DFT results

Compound & Symmetry & Theory & Long-wavelength index of refraction & ε$_{inf}$ & n(589 nm) & Δn (long-wavelength limit) & Birefringence at 589 nm & V-number \\
\hline
monoclinic C$_{13}$H$_{16}$O$_{4}$ & P2$_{1}$, monoclinic & r²SCAN+rVV10 shifted to the HSE06 gap & 1.64 & 2.70 & 1.66 & 0.116 & 0.127 & 44 \\